First-principles data

crystal; symmetry; functional; elastic constant C44 [GPa]; isotropic Poisson ratio (VRH); polycrystalline P-wave velocity [km/s]; transverse sound velocity v_t of the polycrystalline aggregate [km/s]; Debye temperature from elastic constants [K]
InO₈ScW₂; P3̄m1; PET-MAD-S 1.6 (machine-learned potential); 15.30; 0.280; 3.481; 1.924; 243.6